Calculated properties

Compound	Space group	Functional	Remark	Result
Zn4Se3S	P-43m	the Wannier-Mott model (on r2SCAN's masses and permittivity)	by the Wannier-Mott model	theoretical exciton binding energy included in the optical gap 0.03 eV
AgZnGaTe3	C222_1	r²SCAN	-	theoretical density 5.78 g/cm^3; ΔE vs. competing phases 9 meV/atom; cohesive energy 2.74 eV per atom
Ga2Se2S	Imm2	HSE	-	theoretical band gap Eg 2.44 eV
Rb2Sn2Te3	C2/c	r2SCAN+rVV10	-	net magnetic moment μ 0.00 μB per atom